Simulation summary

Formula & Space group & System & Method & Ionization energy [eV] \\
\hline
beta-GeS$_2$ & P2$_1$/c & (001) face, terminated by 3 S over 2 S, from the bulk band edges & r2SCAN+rVV10 & 6.71 \\
Al2SbP & I-42d & (001) surface, ending in half a plane of Al over SbP, from the bulk band edges & r2SCAN+rVV10 & 5.71 \\